Calculated properties

| formula | symmetry | case | functional | surface energy [J/m²] |
|---|---|---|---|---|
| LuRh3C | No. 221 | (100)-oriented surface | r2SCAN+rVV10 | 2.2 |
| Zr3Sn4Sb2 | No. 5 | (131)-oriented surface | r2SCAN | 1.0 |